Calculated properties

Task: estimate the r2SCAN+rVV10 result for Al2TeO6 (P-31m).
Answer: total magnetic moment per atom 0.0 Bohr magnetons per atom

Task: estimate the r2SCAN result for tetragonal EuFS (P4/nmm, #129) (remark: the magnetic order is undecided).
Answer: total magnetic moment per atom 2.0 Bohr magnetons per atom

Task: estimate the r2SCAN result for monoclinic K2S3Si (C2/m, #12).
Answer: total magnetic moment per atom 0.0 Bohr magnetons per atom

Task: estimate the r2SCAN result for hexagonal InMgPt (P-62m, #189).
Answer: total magnetic moment per atom 0.0 Bohr magnetons per atom

Task: estimate the PBEsol result for tetragonal GeLaPd (I41md, #109).
Answer: total magnetic moment per atom 0.0 Bohr magnetons per atom

Q: What does r2SCAN give for ScTiN2 (R-3m)?
A: The total magnetic moment per atom is 0.0 Bohr magnetons per atom.

Q: What does r2SCAN give for trigonal Ac2BrF5 (P-3m1, #164)?
A: The total magnetic moment per atom is 0.0 Bohr magnetons per atom.

Q: What does PBEsol give for tetragonal Ho2NiPd2Sb2 (P-4m2, #115) (remark: 4f moments left out)?
A: The total magnetic moment per atom is 0.0 Bohr magnetons per atom.

Task: estimate the r2SCAN result for monoclinic Au3Mg2O6Ta (C2/m, #12).
Answer: total magnetic moment per atom 0.0 Bohr magnetons per atom

Q: What does r2SCAN give for monoclinic Cu2F6Sn (C2/m, #12)?
A: The total magnetic moment per atom is 0.0 Bohr magnetons per atom.

Q: What does r2SCAN give for monoclinic CaGa2O4 (P2/c, #13)?
A: The total magnetic moment per atom is 0.0 Bohr magnetons per atom.

Task: estimate the r2SCAN result for rhombohedral O3PaRb (R-3m, #166).
Answer: total magnetic moment per atom 0.0 Bohr magnetons per atom

Q: What does r2SCAN give for orthorhombic Be2IP (Pna21, #33)?
A: The total magnetic moment per atom is 0.0 Bohr magnetons per atom.

Q: What does PBEsol give for tetragonal B2Ir5Mg2Sb (P4/mbm, #127)?
A: The total magnetic moment per atom is 0.0 Bohr magnetons per atom.

Task: estimate the PBE result for cubic Ag2CaSc (Fm-3m, #225).
Answer: total magnetic moment per atom 0.0 Bohr magnetons per atom

Task: estimate the r2SCAN result for PrOs2B2 (Fddd) (remark: 4f moments left out).
Answer: total magnetic moment per atom 0.0 Bohr magnetons per atom

Q: What does r2SCAN+rVV10 give for cubic I2Pb (Fm-3m, #225)?
A: The total magnetic moment per atom is 0.0 Bohr magnetons per atom.

Q: What does r2SCAN give for NaGe2N3 (Cm)?
A: The total magnetic moment per atom is 0.0 Bohr magnetons per atom.

Task: estimate the r2SCAN result for monoclinic Co3Th (C2/m, #12) (remark: the magnetic order is undecided).
Answer: total magnetic moment per atom 0.9 Bohr magnetons per atom

Q: What does r2SCAN+rVV10 give for cubic BiRhTe (P213, #198)?
A: The total magnetic moment per atom is 0.0 Bohr magnetons per atom.

Q: What does r2SCAN give for orthorhombic Na3OPS3 (Cmc21, #36)?
A: The total magnetic moment per atom is 0.0 Bohr magnetons per atom.

Q: What does optB86b-vdW give for AuPS4 (I-4)?
A: The total magnetic moment per atom is 0.0 Bohr magnetons per atom.

Q: What does r2SCAN+D4 give for tetragonal ClCu2I (P4/nmm, #129)?
A: The total magnetic moment per atom is 0.0 Bohr magnetons per atom.

Q: What does r2SCAN+rVV10 give for triclinic Hg3O5Si (P-1, #2)?
A: The total magnetic moment per atom is 0.0 Bohr magnetons per atom.

Task: estimate the r2SCAN result for ThNi5 (P6/mmm).
Answer: total magnetic moment per atom 0.2 Bohr magnetons per atom

Task: estimate the r2SCAN result for orthorhombic BaCNi (Pnma, #62).
Answer: total magnetic moment per atom 0.0 Bohr magnetons per atom

Task: estimate the PBE result for AcIr3In2 (P6/mmm).
Answer: total magnetic moment per atom 0.0 Bohr magnetons per atom

Q: What does r2SCAN give for Rh2In2Sn (P-3m1)?
A: The total magnetic moment per atom is 0.0 Bohr magnetons per atom.

Q: What does r2SCAN give for orthorhombic AcRhSb (Pnma, #62)?
A: The total magnetic moment per atom is 0.0 Bohr magnetons per atom.

Q: What does LDA give for rhombohedral AlB2O6Y (R-3, #148)?
A: The total magnetic moment per atom is 0.0 Bohr magnetons per atom.

Task: estimate the r2SCAN+U result for monoclinic CuFeInO4 (Cm, #8).
Answer: total magnetic moment per atom 0.0 Bohr magnetons per atom

Task: estimate the r2SCAN result for rhombohedral Ac3Li2Rh7 (R-3m, #166).
Answer: total magnetic moment per atom 0.0 Bohr magnetons per atom